Simulation summary

With HSE06, we obtain for HfMnIrGe in F-43m a bulk modulus of 221 GPa. With EAM (force field), we obtain for Ti2Ni3Cu3 in R32 a bulk modulus of 106 GPa. With SevenNet-l3i5 (machine-learned potential), we obtain for Co5Cu7 in Cmmm a bulk modulus of 199 GPa. Calculations on V2Fe3Ni3 in Pmmm with PET-OMat-S (machine-learned potential) yield a bulk modulus of 148 GPa. Calculations on Pr2Hf2O5S2 in I4/mmm with MACE-MPA-0 (machine-learned potential) yield a bulk modulus of 130 GPa. Calculations on Cr2NiAu in P4/mmm with LDA yield a bulk modulus of 216 GPa. With SevenNet-0 (machine-learned potential), we obtain for Rb2ScSbTe4 in P2/m a bulk modulus of 27 GPa. With PBEsol, we obtain for Ba2Sc2O5 in P4/mmm (at 20 GPa) a bulk modulus of 194 GPa. With PBEsol, we obtain for Fe13CoIr2 in P4/mmm a bulk modulus of 204 GPa. With PET-OMat-S (machine-learned potential), we obtain for Ta5VRhNi in P1 (ordered P1 structure with 58% unlike-atom pairs) a bulk modulus of 202 GPa. Calculations on Au2AgCo2Zn2 in C2/m with r²SCAN yield a bulk modulus of 135 GPa. Calculations on platinum ditelluride in Pa-3 with r²SCAN yield a bulk modulus of 100 GPa. With PBEsol, we obtain for lithium hexahydridoplatinate(IV) in Fm-3m a bulk modulus of 35 GPa. Calculations on HfZrPtS6 in Cm (on the lattice of HfZrPtSe6) with r²SCAN+rVV10 yield a bulk modulus of 15 GPa. With PBEsol, we obtain for Ta4RhAl in I422 a bulk modulus of 212 GPa. With PET-OMAD-S (machine-learned potential), we obtain for Pd5Zn in P4/mmm a bulk modulus of 183 GPa. With PET-OMat-S (machine-learned potential), we obtain for YSc2AlN4 in Cm a bulk modulus of 167 GPa. Calculations on NiPtAgCuTi4 in Pmm2 with EAM (force field) (remark: doubtful: it relaxed to a cell whose proportions differ from the given one's by over 8%) yield a bulk modulus of 124 GPa. With r²SCAN, we obtain for NaCl-type neptunium nitride (remark: doubtful) a bulk modulus of 176 GPa. With r²SCAN, we obtain for LuIrAl in P-62m a bulk modulus of 139 GPa. Calculations on Ru4Co2PtNi in Amm2 with PBEsol yield a bulk modulus of 288 GPa. With PET-OMat-S (machine-learned potential), we obtain for RhBO3 in R-3c a bulk modulus of 203 GPa. With PET-OMAD-S (machine-learned potential), we obtain for RbBe4As3 in P4/mmm a bulk modulus of 49 GPa. With PET-OMat-S (machine-learned potential), we obtain for InAl2GaP3Sb in Ima2 a bulk modulus of 63 GPa. Calculations on Ni6Al5Sn in Cmmm with MACE-MPA-0 (machine-learned potential) yield a bulk modulus of 161 GPa. Calculations on FeCo7 in P-6m2 with MEAM (force field) yield a bulk modulus of 205 GPa. Calculations on NbB3 in R-3m with PET-OMat-S (machine-learned potential) yield a bulk modulus of 252 GPa. Calculations on NbIrCu4 in F-43m with r²SCAN yield a bulk modulus of 224 GPa. Calculations on MgMnSe2 in P-4m2 with PBEsol yield a bulk modulus of 52 GPa. With PBEsol, we obtain for Ba2Lu2O5 in P4/mmm (at 20 GPa) a bulk modulus of 177 GPa. With EAM (force field), we obtain for L12-ordered CoNi3 (remark: doubtful: the cell is unstable against strain in DFT) a bulk modulus of 180 GPa. Calculations on CdMgSeTe in Pmn2_1 (with the lattice vectors of HgMgSeTe) with PET-OMat-S (machine-learned potential) yield a bulk modulus of 37 GPa.